Simulation summary

rutile-structured TiO$_{2}$ with Ti-site co-substitution of 2 Ga and 2 Sb per 8-f.u. supercell, lowest arrangement found, stress-free, space group Cmmm, the ideal rutile cell's axes a ≤ b
functional: PBEsol on r2SCAN+rVV10 geometries
remark: not checked against measurements
average Born effective charge of Ti along the a axis: 4.92 e
average Born effective charge of Ti along the b axis: 4.92 e
mean Z*$_{cc}$(Ti): 7.41 e
average Born effective charge of Ga along the a axis: 4.00 e
average Born effective charge of Ga along the b axis: 4.00 e
mean Z*$_{cc}$(Ga): 3.59 e

InGaZnO$_{4}$ with an amorphous structure, O atom (bonded to 2 In and 1 Ga; 3.61 Å from the defect) at an O vacancy (charge 0; the missing O was bonded to 3 In; nearest metals In at 1.7 Å, In at 1.8 Å, In at 2.1 Å, Zn at 3.1 Å and In at 3.2 Å)
functional: r²SCAN
remark: such values missed their lab check; a learned potential made the glass
C_Q (e²qQ/h) of ¹⁷O: 2.67 MHz
asymmetry parameter of the nuclear quadrupole interaction: 0.76

gas-phase SiH$_{2}$⁺ production via e⁻ + SiH$_{2}$(NSi$_{2}$H$_{6}$) → SiH$_{2}$⁺ + NSi$_{2}$H$_{6}$ + 2e⁻
functional: PBE0-D3(BJ)//ωB97X-D3(BJ)
remark: not checked against measurements
E$_{th}$ (thermochemical, 0 K): 12.74 eV

amorphous phase of In-Ga-Zn-O with 3:2:1 cation stoichiometry, Ga atom (bonded to 6 O; 3.31 Å from the defect) at interstitial H (charge -1; as H on metal; nearest metals Ga at 1.6 Å, In at 2.5 Å, In at 2.7 Å, Ga at 3.2 Å and Ga at 3.3 Å)
functional: HSE06 on r2SCAN geometries
remark: such values missed their lab check; a learned potential made the glass; usually not the lowest form at this charge; includes a lasting rearrangement of the glass
nuclear quadrupole coupling constant C_Q of ⁷¹Ga: 10.1 MHz

amorphous HfO2 with 6.7 OH per nm², reaction O-H* + GaMe3 → O-GaMe2* + CH4 (GaMe3 = trimethylgallium), 1.19 nm² cell
functional: HSE06-D3(BJ)//r2SCAN+rVV10
remark: not checked against measurements; one patch of a glass that a learned potential made
reaction energy with the products still adsorbed, referenced to the separated reactants: -2.46 eV
ΔE, separated reactants → separated products: -2.19 eV
product desorption energy: 0.27 eV

W [Im-3m], under a constant hydrostatic pressure of 4 GPa, in shear on (112) along [-1-11], other stresses relaxed, stress and strain counted from the hydrostatic state
functional: r²SCAN
strain perpendicular to the slip plane at a shear strain of 19.2%: 1.8 %
strain perpendicular to the slip plane at a shear strain of 21%: 2.0 %

Ta vacancy in a stack of monoclinic HfO2(001) between TaN(001) electrodes, outermost electrode layer at interface 1, site coordinated by 4 N + 1 O, 7.5×10¹³ cm⁻²
functional: HSE
remark: one site in one model; includes another atom's leaving its site; includes a wider rearrangement of the stack; a hybrid's energy for a metal is a doubtful reference; not checked against measurements
formation energy at the electrode's Fermi level (against bcc Ta): -0.30 eV

RbHg$_{2}$ [Imma, #74], relaxed using the r2SCAN functional, a the shortest axis and c the longest
functional: r2SCAN + spin-orbit coupling
Sharvin conductance per unit area through the (111) plane: 0.329 ×10¹⁵ S/m²